DFT results

Within LAK on r²SCAN geometries, an O atom (bonded to 1 In, 1 Ga and 1 Zn; 3.80 Å from the defect) at an O vacancy holding two H (charge 0; as two H on metals; the missing O was bonded to 2 In and 1 Zn; nearest metals In at 2.0 Å, In at 2.1 Å, Zn at 2.2 Å, Ga at 2.9 Å and Zn at 3.3 Å) in melt-quenched amorphous InGaZnO₄ (quench rate 3 K/ps) (remark: such values missed their lab check; a learned potential made the glass) is found to have a NQCC C_Q for ¹⁷O of 4.19 MHz.